Calculated properties

* Au7 Ba2 Bi1 (P-4m2, tetragonal): DFT-r2SCAN a-axis length 4.537 Å, cell length c 12.28 Å
* Cd2 Cs1 K1 Sb2 (C2/m, monoclinic): DFT-HSE06 theoretical band gap 0.83 eV
* As1 Cl1 Sr2(11-20) (R-3m, rhombohedral), 6.7 Å thick: HISS theoretical lowest direct bandgap 1.108 eV
* Bi1 O2 Tb2 (I4/mmm, tetragonal): DFT-PBEsol V/N 19.6 Å³/atom
* Al4 As5 In4 P1 Sb2 (P1, triclinic): DFT-PBEsol incompressibility 60 GPa
* CoNi2InSb (P-6m2), neutral Ni-on-Sb antisite, 30-atom cell: DFT-r2SCAN (remark: doubtful: the cells may be in different spin or electronic states, so their differences needn't come from the stated change) density of states within about 0.4 eV of the Fermi energy 0.768 states/eV per atom
* Ag1 Mg2 Y1 (Cmcm, orthorhombic), neutral O interstitial defect (O_i), 32-atom host supercell: HISS density of states within about 0.4 eV of the Fermi energy 0.456 states/eV per atom
* Cu2ZnSnS4 (I-42m), Hg substituting for Cu, 1 in 8: SevenNet-l3i5+D3(BJ) (machine-learned potential) substitutional energy 0.69 eV